Simulation summary

r²SCAN+rVV10 predicts that PdSb2(110) on a MgB7(011) substrate has a shortest nearest-neighbour distance across the interface of 2.16 Å and an interfacial dipole of -0.68 eV.